V₄MoSn (space group Amm2) was studied in AM05 (remark: doubtful: it includes the strain energy of another functional's geometry), where its mixing energy relative to Mo₅Sn and V₅Sn in the Cmmm structure equals -55.86 meV/atom.

Fe substituting for Co (site 1 of 2) in Ti3TaCo8 (space group P-4m2) (6.25% Fe) was studied in PBEsol, where its lattice parameter a equals 4.652 Å, its lattice constant c equals 6.578 Å, its average of the 6 shortest interatomic distances from the doping site equals 2.311 Å and its ΔV/V (per-atom volumes) equals 0.142 %.

Experimentally, undoped GeO2 (hexagonal, quartz type, P3121) has a band gap of 6.6 eV. Within HSE06, a Cd atom occupying a Ge lattice site (Cd_Ge) in α-quartz germanium dioxide (16.7% Cd) is found to have a theoretical largest energy gap near the Fermi level of 2.198 eV, a theoretical energy gap between occupied and unoccupied states of 1.863 eV, a net spin magnetic moment per cell of 2 μB and a maximum spin magnetic moment on a single atom of 0.504 μB.

a CaRuCuSi₂(1 0 0) slab (space group I-4m2) (8.0 Å film) was studied in HSE03 (remark: doubtful: it includes the strain energy of another functional's geometry), where its specific surface energy equals 1.45 J m⁻².